compound  symmetry  method  total magnetic moment per atom [μ_B/atom]
D022 VAl3  I4/mmm  r²SCAN+D3  0.00